Calculated properties

| formula | symmetry | method | result |
|---|---|---|---|
| monoclinic calcium gold nitride Ca6Au2N | P2_1/c | r2SCAN | Bader partial charge averaged over Ca sites 1.27 e; Bader partial charge averaged over Au sites -2.77 e; Bader partial charge averaged over N sites -2.09 e |
| rhombohedral Ba-Ir-Pd-Au compound Ba6IrPdAu2 | R3 | r2SCAN | Bader partial charge averaged over Ba sites 1.06 e; Bader partial charge averaged over Ir sites -1.99 e; Bader partial charge averaged over Pd sites -1.55 e; Bader partial charge averaged over Au sites -1.40 e |
| orthorhombic Sr-Pd-Au compound Sr6PdAu5 | Cmmm | r2SCAN | Bader partial charge averaged over Sr sites 1.35 e; Bader partial charge averaged over Pd sites -1.35 e; Bader partial charge averaged over Au sites -1.34 e |
| C12H10ClN3O4 | P-1 | r²SCAN+rVV10 | Bader partial charge averaged over C sites 0.29 e; Bader partial charge averaged over H sites 0.25 e; Bader partial charge averaged over O sites -0.87 e; Bader partial charge averaged over N sites -0.76 e; Bader partial charge averaged over Cl sites -0.21 e |
| orthorhombic La-Ir compound La2Ir | Cmc2_1 | r2SCAN | Bader partial charge averaged over La sites 1.05 e; Bader partial charge averaged over Ir sites -2.09 e |
| monoclinic Pd-Ag-Au compound PdAg4Au | C2/m | r2SCAN | Bader partial charge averaged over Pd sites -0.17 e; Bader partial charge averaged over Ag sites 0.12 e; Bader partial charge averaged over Au sites -0.32 e |
| cubic Dy-Cu-Ag compound DyCu4Ag | F-43m | r2SCAN | Bader partial charge averaged over Dy sites 1.56 e; Bader partial charge averaged over Cu sites -0.29 e; Bader partial charge averaged over Ag sites -0.40 e |
| C8H6AgN3O2 | P21/c | r²SCAN+rVV10 | Bader partial charge averaged over Ag sites 0.65 e; Bader partial charge averaged over C sites 0.36 e; Bader partial charge averaged over O sites -1.25 e; Bader partial charge averaged over N sites -0.53 e; Bader partial charge averaged over H sites 0.10 e |
| monoclinic C5H7N2O3PZn | P2_1/c | r²SCAN+rVV10 | Bader partial charge averaged over Zn sites 1.36 e; Bader partial charge averaged over C sites 0.30 e; Bader partial charge averaged over P sites 3.67 e; Bader partial charge averaged over O sites -1.52 e; Bader partial charge averaged over N sites -1.33 e; Bader partial charge averaged over H sites 0.10 e |
| orthorhombic titanium silicide Ti3Si4 | Cmcm | r2SCAN | Bader partial charge averaged over Ti sites 1.29 e; Bader partial charge averaged over Si sites -0.97 e |
| monoclinic bismuth gallium selenide BiGaSe3 | P2_1/m | r²SCAN+rVV10 | Bader partial charge averaged over Bi sites 1.14 e; Bader partial charge averaged over Ga sites 1.07 e; Bader partial charge averaged over Se sites -0.74 e |
| triclinic C24H38N2O4 | P-1 | r²SCAN+rVV10 | Bader partial charge averaged over C sites 0.17 e; Bader partial charge averaged over H sites 0.09 e; Bader partial charge averaged over O sites -1.28 e; Bader partial charge averaged over N sites -1.13 e |